Simulation summary

Calculations on an O atom (bonded to 4 In at 2.18 to 2.27 Å) in a-InGaZnO4 model prepared by cooling at 270 K/ps (defect-free, quenched sample 3) with HSE06 on r2SCAN geometries (remark: such values missed their lab check; a learned potential made the glass) yield a C_Q(¹⁷O) of -3.68 MHz.